Calculated properties

Crystal; Space group; System; Method; Result
RuIrNiCu intermetallic; #25; -1.5% [100] uniaxial strain; GGA-PBE; "lattice parameter a 2.646 Å; lattice parameter b 3.744 Å; c 5.188 Å; density ρ 13.43 g cm⁻³; avg. NN distance rNN 2.573 Å; shortest bond length from Ni to its first coordination sphere 2.574 Å"
iridium platinum germanide IrPtGe2; #31; -1.6% (001) biaxial strain; r²SCAN; "lattice parameter a 3.623 Å; lattice parameter b 5.463 Å; c 6.340 Å; density ρ 14.10 g cm⁻³; avg. NN distance rNN 2.466 Å; shortest bond length from Ir to its first coordination sphere 2.480 Å"
Al2PBr; #187; 8 GPa; rev-vdW-DF2; "lattice parameter a 3.580 Å; c 15.68 Å; density ρ 3.145 g cm⁻³; avg. NN distance rNN 2.366 Å; shortest bond length from Br to its first coordination sphere 2.373 Å; largest Br–ligand distance in the first coordination shell 2.373 Å"
copper thallium oxide CuTlO2; #166; 6 GPa; GGA-PBE; "lattice parameter a 3.057 Å; c 19.85 Å; density ρ 9.305 g cm⁻³; avg. NN distance rNN 2.094 Å"